Computed values

| Formula | Symmetry | Method | Theoretical density [g/cm^3] | ⟨d_NN⟩ [angstrom] | a-axis lattice constant [angstrom] | Cell length b [angstrom] | Lattice parameter c [angstrom] | Interaxial angle β in the conventional cell [deg] |
|---|---|---|---|---|---|---|---|---|
| S4 V2 Zr1 | Cm | DFT (r2SCAN) | 4.122 | 2.481 | 13.02 | 3.608 | 6.177 | 116.9 |